Al2HfIr (space group Cmcm, No. 63), substitutional Ni on the Ir site, 1 in 8 by r²SCAN -> lattice constant a 4.125 Å, lattice constant b 9.578 Å, lattice constant c 6.716 Å, mean distance from the doped site to its 9 nearest neighbours 2.594 Å, change in volume per atom -1.143 %
MgCd2ZnS4 (space group R3m) by r²SCAN -> lattice constant a 4.022 Å, lattice constant c 39.77 Å
Sr2LaTe3, (11-20) film, about 9 Å thick ({110} on the underlying cubic axes) by PBEsol -> lattice constant a 7.932 Å, lattice constant b 11.41 Å, mean distance to the nearest neighbour 3.170 Å, height between the outermost atoms 7.268 Å
AuFe3O (space group Cmcm, No. 63) by r²SCAN -> lattice constant a 2.771 Å, lattice constant b 10.23 Å, lattice constant c 8.796 Å
Cu3Au-type Ni3Pt by PBEsol -> lattice constant a 3.599 Å; vs expt.: a = 3.65 Å (L1_2)
CoMg4 (space group C2/c, No. 15) by PBEsol -> lattice constant a 7.868 Å, lattice constant b 12.61 Å, lattice constant c 5.103 Å, density 2.687 g/cm³, mean distance to the nearest neighbour 2.615 Å, β of the conventional cell 130.3 °
perovskite GaO3Y (space group Pnma, No. 62) by HSE06 -> lattice constant a 5.529 Å, lattice constant b 7.539 Å, lattice constant c 5.249 Å, density 6.272 g/cm³, mean distance to the nearest neighbour 2.029 Å, shortest distance between two atoms 1.977 Å
ordered ZnSe0.25Te0.75 (space group P3m1, No. 156) by r²SCAN -> lattice constant a 4.240 Å, lattice constant c 13.93 Å
BiCaPd (space group F-43m, No. 216) by r²SCAN -> lattice constant a 6.761 Å, density 7.639 g/cm³, mean distance to the nearest neighbour 2.928 Å, shortest distance between two atoms 2.928 Å
CoFeGaNi (space group I-4m2, No. 119), substitutional Au on the Co site, 1 in 8 by PBEsol -> lattice constant a 3.707 Å, lattice constant c 6.695 Å, mean distance from the doped site to its 12 nearest neighbours 2.613 Å, change in volume per atom 2.362 %
NbO10VW2 (space group P4mm, No. 99) by r²SCAN -> lattice constant a 6.846 Å, lattice constant c 4.197 Å
F6NaRe (space group Fm-3m, No. 225), substitutional W on the Re site, 1 in 4 by r²SCAN -> lattice constant a 8.307 Å, change in volume per atom 0.121 %